DFT results

Cs2PuBr4Cl2 (C2/m); r²SCAN+rVV10; electron density of states mass 15 m_e; effective density of conduction states at 300 K 1.5e+21 per cm³; distance to the next conduction band of its spin 0.24 eV; hole mass 4.8 m_e; hole density of states mass 7.1 m_e; effective density of valence states at 300 K 4.8e+20 per cm³
RbNaSrCl4 (P21/m); r²SCAN+rVV10; electron density of states mass 0.47 m_e; effective density of conduction states at 300 K 8.1e+18 per cm³; distance to the next conduction band 1.26 eV; hole mass 2.4 m_e; hole density of states mass 4.9 m_e; effective density of valence states at 300 K 2.7e+20 per cm³
Na2LiRuF6 (P21/c); r²SCAN; electron density of states mass 28 m_e; effective density of conduction states at 300 K 3.7e+21 per cm³; distance to the next conduction band of its spin 0.00 eV; distance to the conduction bottom of the other spin 1.60 eV; hole mass 34 m_e; hole density of states mass 18 m_e
NiAl2O4 (Cm); r²SCAN+U; electron density of states mass 6.0 m_e; effective density of conduction states at 300 K 3.7e+20 per cm³; distance to the next conduction band of its spin 0.07 eV; hole density of states mass 11 m_e; effective density of valence states at 300 K 9.6e+20 per cm³; distance to the next valence band of its spin 0.21 eV
C9H11Br2NO5 (P-1); r²SCAN+rVV10; electron density of states mass 7.8 m_e; effective density of conduction states at 300 K 5.5e+20 per cm³; distance to the next conduction band 0.15 eV; hole mass 4.2 m_e; hole density of states mass 6.0 m_e; effective density of valence states at 300 K 3.7e+20 per cm³
MnV2S4 (C2/m); r²SCAN; electron density of states mass 1.2 m_e; effective density of conduction states at 300 K 3.3e+19 per cm³; distance to the next conduction band of its spin 0.02 eV; distance to the conduction bottom of the other spin 0.30 eV; hole mass 1.0 m_e; hole density of states mass 1.1 m_e
Ba3NI3 (C2/m); r²SCAN+rVV10; electron density of states mass 0.38 m_e; effective density of conduction states at 300 K 5.8e+18 per cm³; distance to the next conduction band 0.52 eV; hole mass 5.8 m_e; hole density of states mass 5.8 m_e; effective density of valence states at 300 K 3.5e+20 per cm³
CaBiVO5 (P21/c); r²SCAN; electron density of states mass 10 m_e; effective density of conduction states at 300 K 7.9e+20 per cm³; distance to the next conduction band 0.00 eV; hole mass 3.2 m_e; hole density of states mass 5.6 m_e; effective density of valence states at 300 K 3.3e+20 per cm³